Task: estimate the RPA@r2SCAN result for Nb$_{2}$PdC (R-3m).
Answer: formation energy per atom -0.48 eV per atom

Task: estimate the HSEsol result for Ta$_{4}$WCr (P4/mmm) (remark: without LO-TO splitting).
Answer: top zone-centre optical mode 255 cm⁻¹

Q: What does PBEsol give for SrNiGaGe$_{2}$ (I4mm)?
A: The near-Fermi-level density of states (DOS, window half-width ≈ 0.2 eV) is 0.318 states/eV per atom, the Voigt–Reuss–Hill shear modulus is 43.91 GPa, the E$_{VRH}$ is 111.5 GPa, the single-crystal elastic constant C11 is 142.7 GPa, the single-crystal elastic constant C12 is 40.43 GPa and the single-crystal elastic constant C13 is 54.37 GPa.

Q: What does HSE06 give for MgLa$_{2}$YN (P4/mmm) (constrained to the MgLa$_{2}$InN lattice)?
A: The lowest optical-branch frequency at the BZ center (negative for an imaginary mode) is 57.38 cm⁻¹.

Task: estimate the WC result for L12 FePd$_{3}$ (under biaxial strain of +1.5% in the (110) plane).
Answer: near-Fermi-level density of states (DOS, window half-width ≈ 0.2 eV) 0.899 states/eV per atom, avg. Fermi velocity v$_{F}$ 2.946 10⁵ m/s, spin polarization near the Fermi level -48.09 % and largest on-site spin moment 3.329 μ_B
As measured, unstrained FePd3 (Cu3Au type, Pm-3m) has an ordered moment of 3.1 μB (for Fe, atomically ordered, neutron diffraction).

Task: estimate the r²SCAN result for PdTe$_{2}$Se$_{3}$ (Pm).
Answer: near-Fermi-level density of states (DOS, window half-width ≈ 0.4 eV) 0.349 states/eV per atom and max. Γ phonon freq. (computed cell) 206.7 cm⁻¹

Task: estimate the r2SCAN+rVV10 result for Ga$_{2}$PSb (R3m).
Answer: atomic volume 24.1 Å3/atom

Q: What does vdW-DF-cx give for ScHfN2 (R-3m) (remark: doubtful: it includes the strain energy of another functional's geometry)?
A: The relative energy vs. the P4/mmm polymorph is 5.57 meV atom⁻¹.

Task: estimate the QSGW result for KNaAu$_{2}$S$_{2}$ (Amm2).
Answer: calculated E$_{g}$ (direct) 4.044 eV

Q: What does r²SCAN give for rhombohedral Sb (R-3m) ((11-20) plane strained biaxially by +1%, remaining dimensions unchanged)?
A: The strain energy per atom is 1.564 meV atom⁻¹ and the average of the two in-plane principal stresses (tension taken as positive) is 0.774 GPa.

Task: estimate the HISS result for LiRuF$_{6}$ (R-3).
Answer: atomic volume 13.6 Å3/atom

Q: What does HSE06 give for MnFe$_{2}$ZnN (P4/mmm)?
A: The net magnetization is 1.72 μB/atom.

Task: estimate the r²SCAN result for V$_{2}$S (P4/nmm).
Answer: near-Fermi-level density of states (DOS, window half-width ≈ 0.4 eV) 0.663 states/eV per atom

Q: What does HSE06 give for InGa$_{4}$AlP$_{6}$ (P3m1)?
A: The electron band mass is 0.38 mₑ.

Task: estimate the MACE-MPA-0 (machine-learned potential) result for Cd$_{3}$Hg$_{3}$S$_{4}$Se$_{2}$ (P3m1) (remark: without LO-TO splitting).
Answer: top zone-centre optical mode 262 cm⁻¹

Task: estimate the PBEsol+D3(BJ) result for KCdSbI$_{5}$Br (P1).
Answer: calculated band gap E$_{g}$ 2.34 eV

Task: estimate the PET-OMAD-S (machine-learned potential) result for HfSn2SiO8 (Cmm2).
Answer: Voigt–Reuss–Hill shear modulus 106.3 GPa, E$_{VRH}$ 273.6 GPa, Poisson's ratio (Voigt–Reuss–Hill average) 0.287, longitudinal acoustic velocity (polycrystalline average) 7.057 km/s, isotropic aggregate V$_{S}$ 3.854 km/s and θ$_{D}$^el 574.3 K

Task: estimate the HSE06 result for CaLa$_{2}$Ru (R-3m).
Answer: single-crystal elastic constant C13 11.37 GPa, single-crystal elastic constant C33 36.57 GPa, single-crystal elastic constant C44 7.81 GPa, Poisson's ratio (Voigt–Reuss–Hill average) 0.299, longitudinal acoustic velocity (polycrystalline average) 2.883 km/s and isotropic aggregate V$_{S}$ 1.545 km/s

Task: estimate the HSE06 result for InAl$_{2}$P$_{2}$Sb (P3m1) (constrained to the GaAl$_{2}$P$_{2}$Sb lattice).
Answer: calculated band gap E$_{g}$ 0.00 eV

Q: What does r2SCAN-L give for Ti5Re3 (P4/mmm)?
A: The calculated band gap E$_{g}$ is 0.00 eV.

Q: What does r²SCAN give for Pd$_{3}$Si$_{2}$ (R-3m) (under biaxial strain of +2.4% in the (0001) plane)?
A: The strain perpendicular to the (0001) plane is -1.891 %.

Task: estimate the HSE06 result for RhPdZnAl (P4mm) (constrained to the RhPdZnGa lattice).
Answer: calculated band gap E$_{g}$ 0.00 eV

Q: What does PBEsol give for HfTiMo$_{2}$ (P4/mmm) (remark: without LO-TO splitting)?
A: The top zone-centre optical mode is 256 cm⁻¹.

Q: What does PET-OMat-S (machine-learned potential) give for NiPdZn2As2 (P-4m2) (+1.5% uniaxial strain along [100])?
A: The atomic volume is 16.7 Å3/atom.